DFT results

Crystal & Symmetry & Case & Functional & Remark & Result \\
\hline
Sr3CaSi8 & C222 & - & r²SCAN & doubtful & density of states within about 0.4 eV of the Fermi level 0.269 states/eV per atom \\
Bi4Se3S3 & P2/m & - & LDA & - & energy of formation -0.40 eV per atom \\
Cl6KPtRb & F-43m & - & HSE06@PBE & - & calculated band gap 3.20 eV \\
HfO3Sn & R-3 & atomically thin sheet, 1 ML & HSE06@PBE & - & electron affinity 1.43 eV \\